Within a mean-field microkinetic model on r²SCAN+rVV10//rev-vdW-DF2 (worse than guessing on published processes), thermal ALD of iridium films on Ir(111) from IrCl3, with HCHO as the second reactant (doses: 10 Pa for 2 s then 100 Pa for 10 s, with 5 s purges) (remark: this model missed its lab check) is found to have a lowest temperature of the ALD window (scanned from 50 to 400 °C) of 125 °C and a highest temperature of the ALD window (scanned from 50 to 400 °C) of 275 °C. Within a mean-field microkinetic model on optB88-vdW//rev-vdW-DF2 (worse than guessing on published processes), thermal ALD of rhodium films on Rh(211) from Rh(CH2CHCH2)(CO)2, with O2 as the second reactant (doses: 10 Pa for 2 s then 100 Pa for 10 s, with 5 s purges) (remark: this model missed its lab check; every site acts as a step edge in the model; the precursor already loosens a ligand as it lands; the model has no sink for the precursor's carbon, so any that stays limits growth; saturation is unsure, as dense layers rebuild the surface) is found to have a lowest temperature of the ALD window (scanned from 50 to 400 °C) of 300 °C.